{"compound": "matlockite (PbFCl)", "system": "(001) biaxial strain, ε = -0.75%", "method": "GGA-PBEsol", "lowest optical phonon frequency at Γ (imaginary shown as negative) [cm^-1]": 44.70}
{"compound": "trigonal ZrTi₂N₃", "space_group": "P3̄m1", "system": "external pressure of 7.5 GPa", "method": "PET-OMat-S (machine-learned potential)", "lowest optical phonon frequency at Γ (imaginary shown as negative) [cm^-1]": 155.5}
{"compound": "Bi2O2Se", "space_group": "I4/mmm", "system": "+4.5% uniaxial strain along [001]", "method": "DFT-LDA", "lowest optical phonon frequency at Γ (imaginary shown as negative) [cm^-1]": 27.36}
{"compound": "rhombohedral LiCa₃MgB₃N₆", "space_group": "R3̄m", "system": "+3.6% biaxial strain in (0001), no Poisson relaxation", "method": "r2SCAN meta-GGA", "lowest optical phonon frequency at Γ (imaginary shown as negative) [cm^-1]": 79.10, "average electronic part of the relative permittivity": 4.077, "directionally averaged long-wavelength refractive index": 2.019, "birefringence Δn (ne − no)": -0.032}
{"compound": "cubic calcium thioaluminate (CaAl₂S₄)", "space_group": "Fd3̄m", "method": "r2SCAN meta-GGA", "lowest optical phonon frequency at Γ (imaginary shown as negative) [cm^-1]": 127.5}
{"compound": "monoclinic TaBiSb₂O₁₀", "space_group": "Pm", "method": "MACE-MPA-0 (machine-learned potential)", "lowest optical phonon frequency at Γ (imaginary shown as negative) [cm^-1]": -104.6}
{"compound": "orthorhombic Mg₄H₇F", "space_group": "Amm2", "method": "GGA-PBEsol", "lowest optical phonon frequency at Γ (imaginary shown as negative) [cm^-1]": 128.0, "average electronic part of the relative permittivity": 3.654, "directionally averaged long-wavelength refractive index": 1.911}
{"compound": "Al2NP", "space_group": "R3m", "system": "+3% biaxial strain in the (0001) plane", "method": "MACE-MPA-0 (machine-learned potential)", "lowest optical phonon frequency at Γ (imaginary shown as negative) [cm^-1]": 158.9}
{"compound": "AuSb2", "space_group": "Pa-3", "method": "r2SCAN meta-GGA", "lowest optical phonon frequency at Γ (imaginary shown as negative) [cm^-1]": 47.01}
{"compound": "ZnGa6SiN8", "space_group": "Pm", "method": "GFN1-xTB (tight binding)", "lowest optical phonon frequency at Γ (imaginary shown as negative) [cm^-1]": 63.05}
{"compound": "monoclinic Ge₄S₂SeTe", "space_group": "C2/m", "method": "MACE-MPA-0 (machine-learned potential)", "lowest optical phonon frequency at Γ (imaginary shown as negative) [cm^-1]": -75.91}
{"compound": "rhombohedral SnGeSi₄N₈", "space_group": "R3m", "method": "GFN1-xTB (tight binding)", "lowest optical phonon frequency at Γ (imaginary shown as negative) [cm^-1]": 176.6}
{"compound": "WVS₄", "system": "two-dimensional (2D) nanosheet, +0.8% in-plane biaxial strain", "method": "GGA-PBEsol", "lowest optical phonon frequency at Γ (imaginary shown as negative) [cm^-1]": 146.9}
{"compound": "tetragonal CdZnS₂", "space_group": "P4̄m2", "method": "GGA-PBE", "lowest optical phonon frequency at Γ (imaginary shown as negative) [cm^-1]": 69.60, "average electronic part of the relative permittivity": 6.125, "directionally averaged long-wavelength refractive index": 2.475}
{"compound": "InS", "space_group": "C2/m", "system": "on the lattice of InSe", "method": "SevenNet-0+D3(BJ) (machine-learned potential)", "lowest optical phonon frequency at Γ (imaginary shown as negative) [cm^-1]": 58.47}
{"compound": "hexagonal LaTiAl₄", "space_group": "P6/mmm", "system": "+3% uniaxial strain parallel to [112̄0]", "method": "GGA-PBEsol", "lowest optical phonon frequency at Γ (imaginary shown as negative) [cm^-1]": 123.4}
{"compound": "CuTe", "system": "sheet, +1.5% biaxial strain in its plane", "method": "GGA-PBEsol", "lowest optical phonon frequency at Γ (imaginary shown as negative) [cm^-1]": 71.33}
{"compound": "orthorhombic HfZr₂TiO₈", "space_group": "C222", "system": "+1.6% uniaxial strain parallel to [001]", "method": "GGA-PBEsol", "lowest optical phonon frequency at Γ (imaginary shown as negative) [cm^-1]": 95.90}
{"compound": "SbBr3", "space_group": "C2/m", "system": "-2.4% uniaxial strain along [100]", "method": "PBE+D3(BJ)", "lowest optical phonon frequency at Γ (imaginary shown as negative) [cm^-1]": 20.17}
{"compound": "tellurium-I", "system": "(0001) biaxial strain, ε = -1.6%", "method": "PBE+D3(BJ)", "lowest optical phonon frequency at Γ (imaginary shown as negative) [cm^-1]": 81.33}
{"compound": "double perovskite Cs₂CuBiCl₆", "system": "external pressure of 4 GPa", "method": "PBE+D3", "lowest optical phonon frequency at Γ (imaginary shown as negative) [cm^-1]": 49.58}
{"compound": "cubic Sc₂MgTl", "space_group": "Fm3̄m", "method": "PET-OMat-S (machine-learned potential)", "lowest optical phonon frequency at Γ (imaginary shown as negative) [cm^-1]": 124.8}
{"compound": "PdPt3Ni4Si8", "space_group": "Pm", "method": "PET-OMat-S (machine-learned potential)", "lowest optical phonon frequency at Γ (imaginary shown as negative) [cm^-1]": 66.39}
{"compound": "CuZn5O6", "space_group": "Cm", "method": "MACE-MPA-0 (machine-learned potential)", "lowest optical phonon frequency at Γ (imaginary shown as negative) [cm^-1]": 71.59}